Computed values

Q: What does DFT-LDA give for Pb2Sc2O5 (C2/m)?
A: The harmonic mean of the directional hole effective masses is 1.418 mₑ.

Task: estimate the rSCAN result for CaSnCl4 (C2/m) (remark: doubtful).
Answer: harmonic mean of the directional hole effective masses 1.116 mₑ

Task: estimate the WC result for KIBr2 (P6_3/mmc) (remark: doubtful).
Answer: harmonic mean of the directional hole effective masses 2.019 mₑ

Q: What does r2SCAN+rVV10 give for Ca5MgTe5S (Cm) (+1.5% biaxial strain in the (100) plane)?
A: The harmonic mean of the directional hole effective masses is 0.408 mₑ.

Q: What does WC give for In2Ga2Al3P7 (R3m)?
A: The harmonic mean of the directional hole effective masses is 0.283 mₑ.

Q: What does DFT (r2SCAN) give for MgLa2TiO6 (R-3)?
A: The harmonic mean of the directional hole effective masses is 1.111 mₑ.

Task: estimate the mBJ result for Sc3Ga2N5 (I-4m2) (-1.2% biaxial strain in the (001) plane).
Answer: harmonic mean of the directional hole effective masses 1.141 mₑ

Q: What does HLE16 give for Bi6O8Se (R-3) (lattice fixed to that of Bi6O8S)?
A: The harmonic mean of the directional hole effective masses is 1.719 mₑ.